Simulation summary

ωB97X-D3(BJ) predicts that gaseous HfCl2(NH2)⁻ (singlet, anion of: amidodichlorohafnium) has a zero point energy (ZPE) of 0.680 eV, a lowest harmonic vibrational frequency of 57 cm^-1 and a highest harmonic frequency ω_max of 3634 cm^-1.